Simulation summary

| Formula | Symmetry | System | Method | Remark | Result |
|---|---|---|---|---|---|
| hexagonal BaAg2(11-20) | No. 191 | d_slab = 7.2 Å | HSE12 | doubtful: it includes the strain energy of another functional's geometry | surface energy 0.6 J/m2 |
| hexagonal Hf3Rh2NiGa3(10-10) | No. 189 | d_slab = 12.3 Å | PET-OMat-S (machine-learned potential) | - | surface energy 1.8 J/m2 |
| tetragonal Al4PAs2Sb(100) | No. 121 | d_slab = 11.5 Å | LDA | - | electron affinity 4.8 eV |
| orthorhombic Nb8Fe(010) | No. 69 | d_slab = 14.5 Å | r2SCAN | - | mean distance to the nearest neighbour 2.647 Å; distance between the film's outermost nuclei 13.12 Å; shortest distance between two atoms 2.372 Å |
| tetragonal OsIn3 | No. 136 | - | PBEsol | - | energy of formation 0.0 eV/atom |
| monoclinic Na2In2SiS6 | No. 9 | substitutional I on the S site (I_S) (site 1 of 6), 1 out of 24 | LDA | doubtful: the moment doesn't fit the electron count, so bands are partly filled on this k-mesh | net spin moment of the cell 0.889 μB; largest spin moment on one atom 0.399 μB |
| stannite-type Cu2ZnGeSe4 | - | substitutional Ir on the Cu site (Ir_Cu), 1 out of 8 | LDA | doubtful: the moment doesn't fit the electron count, so bands are partly filled on this k-mesh | net spin moment of the cell 0.773 μB; largest spin moment on one atom 0.328 μB |
| hexagonal LiBaBi(11-20) | No. 194 | d_slab = 12.4 Å | HSE06 | - | mean distance to the nearest neighbour 3.035 Å; distance between the film's outermost nuclei 10.02 Å; shortest distance between two atoms 2.684 Å |